{"formula": "Cu2InGaSeS3", "sg": "P1, triclinic", "xc": "HSE06", "theoretical smallest direct gap [eV]": 1.50}
{"formula": "chalcopyrite CuAlS2", "xc": "r²SCAN+rVV10 with independent particles and HSE06's gap, where absorption reaches 1 per μm", "photon energy at which the absorption coefficient reaches 1 μm⁻¹ [eV]": 3.39}